Crystal & System & Functional & Remark & Isotropic ¹⁷⁷Hf hyperfine coupling a [MHz] & Axial ¹⁷⁷Hf hyperfine coupling b (A∥ = a + 2b) [MHz] \\
\hline
baddeleyite-type hafnium(IV) oxide & $\mathrm{Mo_{i}}$ center, charge +3, spin 1/2, about C1 symmetry, nucleus: Hf with 7 O at 2.04 to 2.25 Å, 3.87 Å from the atom with the most spin & HSE06 & hardly checked against measurements for such a metal; the isotropic part lacks core polarization & 8.87 & 0.67 \\